Calculated properties

Within DFT (r2SCAN), NaCaAu2P2 in P-3m1 is found to have a formation energy of -0.73 eV/atom. Within hybrid DFT (HSE06), BaSrHfGeO<sub>6</sub> in F-43m, #216 is found to have a net magnetic moment μ of 0.00 μ_B/atom. Within DFT (r2SCAN), Ar<sub>2</sub>BiScF<sub>6</sub> in Fm-3m, #225 (remark: without LO-TO splitting) is found to have a highest-frequency Γ mode without LO–TO splitting of 557 1/cm. Within hybrid DFT (HSE06), YHS in P-6m2, #187 is found to have a net magnetic moment μ of 0.00 μ_B/atom. SrIrH7 in P212121 was studied in DFT (r2SCAN), where its formation energy equals -0.45 eV/atom. Within r2SCAN+rVV10, ThSe in Fm-3m, #225 is found to have a ρ of 9.95 g/cm3, a cohesion energy of 6.27 eV/atom and a density of states at the Fermi energy of 0.705 per eV per atom. Experimentally, ThSe (Fm-3m) has a density of 10.2 g/cm³ (NaCl type, X-ray density, X-ray diffraction). BaCu<sub>2</sub>Si in R-3m, #166 (wavelength: 555, thickness: 10) was studied in PBEsol, for the best-conducting or the mean polarisation (remark: above a zero of ε1 at 3.08 eV that is too damped to count), where its lowest plasmon energy ħω_p (highest-conductivity or averaged polarization) equals 10.65 eV. Within DFT (r2SCAN), Hf<sub>3</sub>Zr<sub>3</sub>TcBi<sub>2</sub> in P-62m, #189 is found to have a ρ of 10.94 g/cm3, an energy relative to competing phases of 31 meV atom⁻¹, a cohesion energy of 5.57 eV/atom and a density of states at the Fermi energy of 0.84 per eV per atom. ZrGeO<sub>4</sub> in P2/c, #13 was studied in DFT (r2SCAN), where its ρ equals 6.08 g/cm3 and its cohesion energy equals 6.23 eV/atom. Mn<sub>3</sub>SeS<sub>2</sub> in Imm2, #44 was studied in r2SCAN+rVV10, where its largest atomic magnetic moment equals 4.12 μ_B, its magnetisation μ<sub>0M</sub> equals 0.00 T and its lowest energy among non-FM spin configurations, referenced to FM equals -186 meV per magnetic atom. Tm<sub>3</sub>W<sub>2</sub>O<sub>3</sub>S<sub>4</sub>Cl<sub>3</sub> in P3, #143 was studied in vdW-DF-cx, where its ρ equals 6.77 g/cm3 and its energy relative to competing phases equals 11 meV atom⁻¹. Sn<sub>4</sub>P<sub>3</sub>S in Pm-3m, #221 was studied in DFT (r2SCAN), where its calculated electronic band gap equals 0.00 eV.